1. tetragonal Sn4CuPd3Sr2 (P-4m2, no. 115): r²SCAN volume-specific absorption cross-section σ_abs/V of a small sphere in H₂O (400–700 nm) 35 μm²/μm³, volume-specific absorption cross-section σ_abs/V of a small sphere in H₂O (700–1350 nm) 4.8 μm²/μm³
2. trigonal SnIn4Mg7 (P-3m1, no. 164): r²SCAN volume-specific absorption cross-section σ_abs/V of a small sphere in H₂O (400–700 nm) 6.9 μm²/μm³, volume-specific absorption cross-section σ_abs/V of a small sphere in H₂O (700–1350 nm) 1.7 μm²/μm³
3. tetragonal GaNbMn2 (P4/mmm, no. 123): r²SCAN volume-specific absorption cross-section σ_abs/V of a small sphere in H₂O (400–700 nm) 9.7 μm²/μm³, volume-specific absorption cross-section σ_abs/V of a small sphere in H₂O (700–1350 nm) 3.3 μm²/μm³
4. Y4CuGa3 (P4/mmm): r²SCAN volume-specific absorption cross-section σ_abs/V of a small sphere in H₂O (400–700 nm) 14 μm²/μm³, volume-specific absorption cross-section σ_abs/V of a small sphere in H₂O (700–1350 nm) 3.7 μm²/μm³
5. tetragonal SnAgTi2 (P4/mmm, no. 123): r²SCAN volume-specific absorption cross-section σ_abs/V of a small sphere in H₂O (400–700 nm) 16 μm²/μm³, volume-specific absorption cross-section σ_abs/V of a small sphere in H₂O (700–1350 nm) 5.0 μm²/μm³
6. tetragonal BiPt2Er5 (I4/mcm, no. 140): r²SCAN volume-specific absorption cross-section σ_abs/V of a small sphere in H₂O (400–700 nm) 20 μm²/μm³, volume-specific absorption cross-section σ_abs/V of a small sphere in H₂O (700–1350 nm) 6.1 μm²/μm³
7. rhombohedral Y8BTe4S3 (R-3m, no. 166): r2SCAN+rVV10 volume-specific absorption cross-section σ_abs/V of a small sphere in H₂O (400–700 nm) 20 μm²/μm³, volume-specific absorption cross-section σ_abs/V of a small sphere in H₂O (700–1350 nm) 10 μm²/μm³
8. orthorhombic ZnCu2Sr (Pmmn, no. 59): r²SCAN volume-specific absorption cross-section σ_abs/V of a small sphere in H₂O (400–700 nm) 34 μm²/μm³, volume-specific absorption cross-section σ_abs/V of a small sphere in H₂O (700–1350 nm) 3.1 μm²/μm³
9. tetragonal SnZnAg5 (P4/mmm, no. 123): r²SCAN volume-specific absorption cross-section σ_abs/V of a small sphere in H₂O (400–700 nm) 26 μm²/μm³, volume-specific absorption cross-section σ_abs/V of a small sphere in H₂O (700–1350 nm) 1.9 μm²/μm³
10. orthorhombic Ag6Mg5Ca (Immm, no. 71): r²SCAN volume-specific absorption cross-section σ_abs/V of a small sphere in H₂O (400–700 nm) 14 μm²/μm³, volume-specific absorption cross-section σ_abs/V of a small sphere in H₂O (700–1350 nm) 2.0 μm²/μm³
11. monoclinic Zn3Au4Ag2 (C2/m, no. 12): r²SCAN volume-specific absorption cross-section σ_abs/V of a small sphere in H₂O (400–700 nm) 22 μm²/μm³, volume-specific absorption cross-section σ_abs/V of a small sphere in H₂O (700–1350 nm) 1.6 μm²/μm³
12. tetragonal IrCo2Hf3 (P4/mmm, no. 123): r²SCAN volume-specific absorption cross-section σ_abs/V of a small sphere in H₂O (400–700 nm) 11 μm²/μm³, volume-specific absorption cross-section σ_abs/V of a small sphere in H₂O (700–1350 nm) 8.0 μm²/μm³
13. tetragonal NbRh2Si (P4/mmm, no. 123): r²SCAN volume-specific absorption cross-section σ_abs/V of a small sphere in H₂O (400–700 nm) 11 μm²/μm³, volume-specific absorption cross-section σ_abs/V of a small sphere in H₂O (700–1350 nm) 4.5 μm²/μm³
14. La3AgN (Cmcm): r2SCAN+rVV10 volume-specific absorption cross-section σ_abs/V of a small sphere in H₂O (400–700 nm) 29 μm²/μm³, volume-specific absorption cross-section σ_abs/V of a small sphere in H₂O (700–1350 nm) 6.2 μm²/μm³
15. tetragonal Mg2SrSi2 (I4/mmm, no. 139): r²SCAN volume-specific absorption cross-section σ_abs/V of a small sphere in H₂O (400–700 nm) 11 μm²/μm³, volume-specific absorption cross-section σ_abs/V of a small sphere in H₂O (700–1350 nm) 2.6 μm²/μm³
16. Pd2AgSb (Fm-3m): r²SCAN volume-specific absorption cross-section σ_abs/V of a small sphere in H₂O (400–700 nm) 20 μm²/μm³, volume-specific absorption cross-section σ_abs/V of a small sphere in H₂O (700–1350 nm) 7.7 μm²/μm³
17. V2Ru3Zn (P4/mmm): r²SCAN volume-specific absorption cross-section σ_abs/V of a small sphere in H₂O (400–700 nm) 6.6 μm²/μm³, volume-specific absorption cross-section σ_abs/V of a small sphere in H₂O (700–1350 nm) 2.2 μm²/μm³
18. Ta2AuAl (Pmmm): r²SCAN volume-specific absorption cross-section σ_abs/V of a small sphere in H₂O (400–700 nm) 12 μm²/μm³, volume-specific absorption cross-section σ_abs/V of a small sphere in H₂O (700–1350 nm) 5.3 μm²/μm³
19. tetragonal CoNi2Ge (P4/mmm, no. 123): r²SCAN volume-specific absorption cross-section σ_abs/V of a small sphere in H₂O (400–700 nm) 14 μm²/μm³, volume-specific absorption cross-section σ_abs/V of a small sphere in H₂O (700–1350 nm) 2.8 μm²/μm³
20. tetragonal Pd2CaP2 (I4/mmm, no. 139): r²SCAN volume-specific absorption cross-section σ_abs/V of a small sphere in H₂O (400–700 nm) 18 μm²/μm³, volume-specific absorption cross-section σ_abs/V of a small sphere in H₂O (700–1350 nm) 11 μm²/μm³
21. orthorhombic Rh2NiS4 (Imma, no. 74): r²SCAN volume-specific absorption cross-section σ_abs/V of a small sphere in H₂O (400–700 nm) 18 μm²/μm³, volume-specific absorption cross-section σ_abs/V of a small sphere in H₂O (700–1350 nm) 6.5 μm²/μm³
22. tetragonal Pt2PrB2C (I4/mmm, no. 139): r²SCAN volume-specific absorption cross-section σ_abs/V of a small sphere in H₂O (400–700 nm) 15 μm²/μm³, volume-specific absorption cross-section σ_abs/V of a small sphere in H₂O (700–1350 nm) 9.7 μm²/μm³
23. trigonal As (P-3m1, no. 164): r2SCAN+rVV10 volume-specific absorption cross-section σ_abs/V of a small sphere in H₂O (400–700 nm) 4.0 μm²/μm³, volume-specific absorption cross-section σ_abs/V of a small sphere in H₂O (700–1350 nm) 0.61 μm²/μm³
24. monoclinic Ta2ZrSe6 (C2/m, no. 12): r2SCAN+rVV10 volume-specific absorption cross-section σ_abs/V of a small sphere in H₂O (400–700 nm) 21 μm²/μm³, volume-specific absorption cross-section σ_abs/V of a small sphere in H₂O (700–1350 nm) 6.9 μm²/μm³